Formula & System & Theory & Remark & Result \\
\hline
the gas-phase oxidative addition Co(CO)2(NO) + CH3OH → CoH(CH3O)(CO)2(NO) & - & transition-state theory with Eckart tunneling on PBE0-D3(BJ)//ωB97X-D3(BJ) & the same calculation in ωB97M-V missed its lab check on rates; spin-contaminated; may be far slower at low pressure & log10 of the rate constant in cm³ molecule⁻¹ s⁻¹ (100 °C, high-pressure limit) -33.8; log10 of the rate constant in cm³ molecule⁻¹ s⁻¹ (200 °C, high-pressure limit) -29.8; log10 of the rate constant in cm³ molecule⁻¹ s⁻¹ (300 °C, high-pressure limit) -27.1; log10 of the rate constant in cm³ molecule⁻¹ s⁻¹ (400 °C, high-pressure limit) -25.1 \\
SiCl2OH* → SiCl2* + OH* on Ru/Si-terminated RuSi(110) with the CsCl structure & - & optB88-vdW//rev-vdW-DF2 & the same calculation in rev-vdW-DF2 missed its lab check & activation barrier from the adsorbed reactant 0.91 eV \\
dissociation of SiI3N(C(CH3)(NCH(CH3)2))(CH(CH3)2)* into iPr-amd* and SiI3* on Si-terminated CoSi2(111) & iPr-amd: N,N'-diisopropylacetamidinate & harmonic transition-state theory on r2SCAN+rVV10//rev-vdW-DF2 & the same calculation in rev-vdW-DF2 missed its lab check on barriers; a lower, chelated state may have been missed & log10 of the forward rate constant in s⁻¹ (200 °C) -11.2; log10 of the forward rate constant in s⁻¹ (300 °C) -7.1; log10 of the forward rate constant in s⁻¹ (400 °C) -4.2 \\
amorphous InGaZnO_x (In/Ga/Zn molar ratio 1/3/2) & Ga atom (bonded to 4 O; 3.65 Å from the defect) at interstitial H (charge +1; as a hydroxyl; nearest metals Ga at 2.4 Å, In at 2.7 Å, In at 2.7 Å, Ga at 3.0 Å and Zn at 3.3 Å) & r²SCAN & such values missed their lab check; a learned potential made the glass & quadrupole coupling C_Q of ⁷¹Ga 14.1 MHz; field-gradient asymmetry η 0.24 \\